DFT results

Crystal  Space group  Functional  Result
Sn2Sb2Se5  P-3m1  optB86b-vdW  average volume per atom 27 A^3/atom
4H-PbI2  P63mc  r2SCAN+rVV10  lattice thermal conductivity along the a axis at room temperature from the Boltzmann transport equation with r2SCAN 0.86 W/m-K; component of the lattice thermal conductivity tensor along b at room temperature (DFT-r2SCAN, BTE) 0.86 W/m-K; c-axis κ$_{lat}$ at room temperature from first-principles Boltzmann transport (r²SCAN) 0.38 W/m-K; κ-weighted median phonon MFP (r2SCAN, BTE, 300 K) 11.7 nm; direction-averaged phonon thermal conductivity of the isotopically pure crystal at room temperature from the Boltzmann transport equation with r2SCAN 0.70 W/m-K; four-phonon contribution to the total scattering rate of heat-carrying phonons at room temperature (BTE, r2SCAN) 20.9 %